Crystal	Method	Remark	Theoretical E_Tauc [eV]	Refractive index (633 nm)
amorphous (Ta2O5)0.42(SiO2)0.473(Al2O3)0.107	r²SCAN with HSE06's shift	a learned potential made the glass	5.00	1.824